Calculated properties

MgAg2F8 (I422) by TM → E_f -1.74 eV per atom
Ti6TaAl5 (P2/m) by MACE-MPA-0 (machine-learned potential) → bulk modulus K 127 GPa
IrIn2 (Fddd), +3% equibiaxial strain in (001) by r2SCAN meta-GGA → DOS within ~0.4 eV of EF 0.528 states/eV per atom, total energy per atom referenced to zero strain 21.82 meV per atom, avg. in-plane stress (+ = tension) 5.460 GPa
Y3Pt2Ni3 (P-62m), in the Y3Pt2Au3 lattice by r2SCAN meta-GGA → calculated electronic band gap 0.00 eV
In2Al4P5Sb (P3m1) by HSE06 hybrid DFT → calculated electronic band gap 0.99 eV
CsLiOsO4 (I-4) by DFT (PBEsol) → bulk modulus K 17 GPa
La6In2GaGe (F222) by HSE06 hybrid DFT → E_f -0.62 eV per atom
Ca3Zn2As4 (C2/m) by SOGGA → E_f -0.81 eV per atom
TaNi2Pd (Pmmn) by r2SCAN meta-GGA → E_f -0.32 eV per atom
CoNi (P4/nmm) by DFT (PBEsol) → cell volume per atom 10.4 Å^3/atom
Ba3SiAlSn2 (Imm2) by BEEF-vdW → cell volume per atom 35.1 Å^3/atom
Y3AlTe6 (R-3) by r2SCAN meta-GGA → effective mass of electrons 0.55 m₀
Ti3In (P4/mmm) by r2SCAN meta-GGA → crystal density 5.914 g/cm^3, mean distance to the closest neighbouring atom 2.835 Å, lattice parameter along the a axis 3.270 Å, lattice constant c 6.786 Å, mean first-shell distance at the Ti site 2.953 Å
BaMgAg5P2 (P4/mmm) by r2SCAN meta-GGA (remark: doubtful) → DOS within ~0.2 eV of EF 0.255 states/eV per atom
TiRuSi (Pnma), -2% uniaxial strain parallel to [010] by DFT (PBEsol) (remark: doubtful: the average over energy may be far from the value at the Fermi level itself, and can even change the other way) → DOS within ~0.4 eV of EF 0.631 states/eV per atom
RbAg3I6 (Cmmm), under 6 GPa by HSE06 hybrid DFT → calculated electronic band gap 0.00 eV
Ca5MnSe6 (C2/m) by HSE06 hybrid DFT → lattice parameter along the a axis 7.187 Å, cell parameter along the b axis 12.46 Å, lattice constant c 7.185 Å, crystal density 3.993 g/cm^3, mean distance to the closest neighbouring atom 2.877 Å, conventional unit cell angle β 109.5 °
Sr2CoGe (R3m), +2% uniaxial strain parallel to [0001] by HSE06 hybrid DFT → DOS within ~0.2 eV of EF 0.785 states/eV per atom
ordered Zr0.75Ti0.25Se2 (Cmmm) by DFT (PBEsol) → E_f -1.13 eV per atom
NiFe6Ge6 (Immm) by r2SCAN meta-GGA → crystal density 7.874 g/cm^3, mean distance to the closest neighbouring atom 2.497 Å, lattice parameter along the a axis 5.026 Å, cell parameter along the b axis 8.055 Å, lattice constant c 8.642 Å, average distance from the Ni site to its 20 nearest neighbors 3.051 Å
In6GaAs6Sb (R3m), under biaxial strain of +3.6% in the (0001) plane, other dimensions fixed by PET-OMat-S (machine-learned potential) → total energy per atom referenced to zero strain 24.64 meV per atom, avg. in-plane stress (+ = tension) 3.376 GPa
HfNbCS (P3m1) by MACE-MPA-0 (machine-learned potential) → cell volume per atom 14.3 Å^3/atom
BiSb3P4Te4 (P1) by DFT-LDA → E_f 0.15 eV per atom
LaTeO (Cmce) by mBEEF → DOS within ~0.4 eV of EF 0.176 states/eV per atom